First-principles data

| Compound | Theory | Valence offset (film less substrate) [eV] | Conduction offset (film less substrate) [eV] |
|---|---|---|---|
| BaS(100) on Te<sub>2</sub>SO<sub>7</sub>(010) | r2SCAN+rVV10 with HSE06 band edges | 3.89 | 2.13 |